Relaxed structures from a DFT study of P on Ge's site next to interstitial O in SiGe (F-43m); an ordered alloy

They can include metastable forms, forms that only their symmetry keeps from distorting, and reference structures, such as a clean host or a free molecule. Many lattices were held, and may come from another functional. Learned potentials proposed many of the starting structures, and made any amorphous part.

A supercell with the defect (31 Ge, 1 O, 1 P and 32 Si atoms, charge +1), relaxed in r2SCAN:
65
Lattice="-0.0001 0 -11.0936 11.0935 0 0.0001 0 -11.0935 0" pbc="T T T"
Ge 2.792 -8.307 -11.091
Ge 5.558 -5.549 -11.08
Ge 2.767 -2.773 -11.083
Si 9.607 -6.955 -9.838
Si 1.426 -9.74 -9.738
Si 6.91 -9.72 -9.728
Si 4.161 -6.931 -9.682
Si 1.383 -4.168 -9.702
Si 6.96 -4.167 -9.683
Si 4.16 -1.392 -9.703
Si 9.695 -1.412 -9.704
Ge 10.793 -8.582 -8.589
Ge 5.558 -8.323 -8.32
Ge 8.362 -5.588 -8.305
Ge 2.793 -5.502 -8.293
Ge 0.023 -2.782 -8.304
Ge 5.54 -2.791 -8.321
Ge 8.23 -0.09 -8.347
Ge 2.789 -0.003 -8.304
O 0.204 -7.395 -7.326
Si 9.601 -9.837 -6.974
Si 4.162 -9.684 -6.93
Si 6.937 -6.934 -6.936
Si 9.764 -4.19 -6.889
Si 4.179 -4.145 -6.918
Si 1.394 -1.38 -6.929
Si 6.896 -1.43 -6.927
Si 1.493 -6.701 -6.684
Ge 0.003 -11.085 -5.564
Ge 8.375 -8.295 -5.593
Ge 5.561 -11.074 -5.535
Ge 2.815 -8.293 -5.49
Ge 5.566 -5.542 -5.542
Ge 2.786 -2.753 -5.543
Ge 8.338 -2.785 -5.534
P 0.064 -5.397 -5.4
Si 1.391 -9.698 -4.17
Si 6.971 -9.67 -4.168
Si 9.775 -6.889 -4.189
Si 6.939 -4.154 -4.158
Si 9.711 -1.37 -4.168
Si 4.197 -6.919 -4.137
Si 1.401 -4.079 -4.08
Si 4.17 -1.369 -4.144
Ge 2.769 -11.084 -2.772
Ge 0.029 -8.308 -2.778
Ge 5.553 -8.321 -2.783
Ge 2.792 -5.549 -2.756
Ge 8.339 -5.538 -2.792
Ge 5.554 -2.769 -2.768
Ge 8.319 0 -2.784
Ge 11.066 -2.733 -2.735
Si 4.163 -9.7 -1.394
Si 9.697 -9.7 -1.411
Si 1.398 -6.93 -1.38
Si 6.909 -6.925 -1.431
Si 9.705 -4.163 -1.38
Si 4.169 -4.144 -1.371
Si 1.392 -1.377 -1.379
Si 6.937 -1.384 -1.387
Ge 8.241 -8.339 -0.082
Ge 0 -5.558 -0.004
Ge 8.316 -2.785 -0.002
Ge 5.53 -0.01 -0.011
Ge 11.086 -0.009 -0.005

A supercell with the defect (31 Ge, 1 O, 1 P and 32 Si atoms, charge +1), relaxed in HSE06:
65
Lattice="-0.0001 0 -11.0936 11.0935 0 0.0001 0 -11.0935 0" pbc="T T T"
Ge 2.79 -8.308 -11.09
Ge 5.557 -5.549 -11.079
Ge 2.767 -2.772 -11.082
Si 9.607 -6.956 -9.838
Si 1.424 -9.745 -9.743
Si 6.91 -9.717 -9.726
Si 4.158 -6.929 -9.681
Si 1.381 -4.165 -9.703
Si 6.959 -4.167 -9.682
Si 4.159 -1.39 -9.702
Si 9.693 -1.411 -9.704
Ge 10.798 -8.58 -8.589
Ge 5.555 -8.323 -8.319
Ge 8.363 -5.59 -8.305
Ge 2.797 -5.493 -8.293
Ge 0.022 -2.781 -8.303
Ge 5.542 -2.789 -8.321
Ge 8.232 -0.087 -8.345
Ge 2.788 -0.003 -8.303
O 0.231 -7.4 -7.348
Si 9.604 -9.834 -6.973
Si 4.159 -9.683 -6.928
Si 6.936 -6.933 -6.936
Si 9.764 -4.192 -6.888
Si 4.182 -4.14 -6.915
Si 1.392 -1.38 -6.929
Si 6.897 -1.429 -6.926
Si 1.5 -6.698 -6.684
Ge 0.003 -11.087 -5.561
Ge 8.375 -8.296 -5.593
Ge 5.559 -11.075 -5.536
Ge 2.817 -8.294 -5.482
Ge 5.566 -5.542 -5.541
Ge 2.784 -2.755 -5.543
Ge 8.338 -2.786 -5.534
P 0.062 -5.404 -5.405
Si 1.39 -9.699 -4.168
Si 6.969 -9.67 -4.169
Si 9.775 -6.887 -4.192
Si 6.939 -4.153 -4.157
Si 9.709 -1.371 -4.167
Si 4.198 -6.917 -4.134
Si 1.397 -4.084 -4.085
Si 4.168 -1.37 -4.144
Ge 2.77 -11.084 -2.77
Ge 0.027 -8.309 -2.777
Ge 5.554 -8.321 -2.781
Ge 2.79 -5.549 -2.756
Ge 8.339 -5.538 -2.791
Ge 5.553 -2.769 -2.767
Ge 8.318 0 -2.783
Ge 11.066 -2.736 -2.736
Si 4.163 -9.699 -1.393
Si 9.695 -9.7 -1.411
Si 1.397 -6.93 -1.38
Si 6.908 -6.924 -1.431
Si 9.705 -4.163 -1.379
Si 4.166 -4.144 -1.372
Si 1.392 -1.379 -1.381
Si 6.935 -1.383 -1.386
Ge 8.24 -8.339 -0.081
Ge 0 -5.559 -0.003
Ge 8.316 -2.785 -0.001
Ge 5.531 -0.009 -0.008
Ge 11.084 -0.012 -0.008

A supercell with the defect (31 Ge, 1 O, 1 P and 32 Si atoms, charge +1), relaxed in PBEsol:
65
Lattice="-0.0001 0 -11.0936 11.0935 0 0.0001 0 -11.0935 0" pbc="T T T"
Ge 5.561 -5.547 -11.08
Ge 2.769 -2.772 -11.085
Ge 11.088 0 -11.09
Si 9.608 -6.951 -9.844
Si 1.437 -9.733 -9.732
Si 6.914 -9.718 -9.727
Si 4.164 -6.932 -9.684
Si 1.381 -4.164 -9.706
Si 6.964 -4.166 -9.682
Si 4.163 -1.393 -9.704
Si 9.696 -1.41 -9.704
Ge 10.792 -8.58 -8.59
Ge 5.56 -8.324 -8.32
Ge 8.364 -5.59 -8.306
Ge 2.783 -5.511 -8.3
Ge 0.022 -2.781 -8.304
Ge 5.536 -2.797 -8.322
Ge 8.225 -0.096 -8.347
Ge 2.793 -0.007 -8.303
O 0.158 -7.391 -7.294
Si 9.601 -9.842 -6.975
Si 4.165 -9.687 -6.931
Si 6.937 -6.934 -6.937
Si 4.17 -4.153 -6.92
Si 9.765 -4.193 -6.889
Si 1.393 -1.381 -6.929
Si 6.89 -1.436 -6.923
Si 1.487 -6.705 -6.68
Ge 0.005 -11.085 -5.562
Ge 8.382 -8.293 -5.596
Ge 5.564 -11.073 -5.531
Ge 2.816 -8.299 -5.492
Ge 5.565 -5.542 -5.545
Ge 2.787 -2.754 -5.545
Ge 8.34 -2.786 -5.535
P 0.064 -5.392 -5.397
Si 1.393 -9.7 -4.168
Si 6.977 -9.665 -4.17
Si 9.78 -6.888 -4.193
Si 6.939 -4.154 -4.159
Si 9.711 -1.369 -4.17
Si 4.197 -6.919 -4.142
Si 1.403 -4.072 -4.075
Si 4.171 -1.37 -4.144
Ge 2.77 -11.086 -2.771
Ge 0.029 -8.309 -2.778
Ge 5.553 -8.321 -2.786
Ge 2.793 -5.551 -2.759
Ge 8.34 -5.541 -2.796
Ge 5.555 -2.77 -2.769
Ge 8.319 0 -2.784
Ge 11.064 -2.727 -2.73
Si 4.166 -9.701 -1.397
Si 9.698 -9.7 -1.41
Si 1.399 -6.93 -1.381
Si 6.907 -6.923 -1.434
Si 9.703 -4.163 -1.381
Si 4.169 -4.146 -1.373
Si 1.393 -1.372 -1.374
Si 6.937 -1.383 -1.388
Ge 8.241 -8.339 -0.085
Ge 2.798 -8.305 0
Ge 0.002 -5.555 -0.007
Ge 8.317 -2.783 -0.003
Ge 5.534 -0.009 -0.01

A supercell with the defect (31 Ge, 1 O, 1 P and 32 Si atoms, charge +1), relaxed in RPBE:
65
Lattice="-0.0001 0 -11.0936 11.0935 0 0.0001 0 -11.0935 0" pbc="T T T"
Ge 5.561 -5.547 -11.078
Ge 2.768 -2.773 -11.084
Si 9.607 -6.951 -9.846
Si 1.439 -9.737 -9.734
Si 6.912 -9.718 -9.728
Si 4.163 -6.931 -9.682
Si 1.381 -4.165 -9.706
Si 6.966 -4.169 -9.679
Si 4.162 -1.393 -9.704
Si 9.696 -1.411 -9.704
Ge 10.789 -8.589 -8.598
Ge 5.559 -8.324 -8.32
Ge 8.369 -5.59 -8.304
Ge 2.784 -5.509 -8.3
Ge 0.021 -2.781 -8.304
Ge 5.536 -2.798 -8.323
Ge 8.223 -0.097 -8.348
Ge 2.794 -0.007 -8.302
O 0.154 -7.385 -7.295
Si 9.599 -9.846 -6.974
Si 4.164 -9.685 -6.93
Si 6.939 -6.935 -6.937
Si 4.172 -4.153 -6.921
Si 9.77 -4.195 -6.883
Si 1.394 -1.381 -6.929
Si 6.889 -1.437 -6.923
Si 1.484 -6.698 -6.677
Ge 0.005 -11.085 -5.563
Ge 8.384 -8.293 -5.595
Ge 5.564 -11.072 -5.533
Ge 2.814 -8.298 -5.493
Ge 5.566 -5.542 -5.545
Ge 2.788 -2.754 -5.545
Ge 8.34 -2.786 -5.535
P 0.066 -5.387 -5.39
Si 1.392 -9.7 -4.169
Si 6.978 -9.666 -4.171
Si 9.782 -6.884 -4.194
Si 6.939 -4.154 -4.159
Si 9.711 -1.369 -4.17
Si 4.197 -6.919 -4.142
Si 1.405 -4.071 -4.073
Si 4.171 -1.37 -4.145
Ge 2.77 -11.086 -2.772
Ge 0.028 -8.309 -2.778
Ge 5.553 -8.323 -2.787
Ge 2.794 -5.55 -2.758
Ge 8.34 -5.54 -2.796
Ge 5.555 -2.77 -2.769
Ge 8.319 0 -2.784
Ge 11.063 -2.727 -2.729
Si 4.165 -9.701 -1.397
Si 9.698 -9.7 -1.411
Si 1.399 -6.93 -1.381
Si 6.905 -6.921 -1.436
Si 9.704 -4.164 -1.381
Si 4.17 -4.145 -1.372
Si 1.393 -1.373 -1.375
Si 6.937 -1.384 -1.387
Ge 8.238 -8.339 -0.088
Ge 2.797 -8.305 -0.001
Ge 0.002 -5.556 -0.007
Ge 8.317 -2.784 -0.002
Ge 5.532 -0.01 -0.011
Ge 11.088 -0.002 0.001
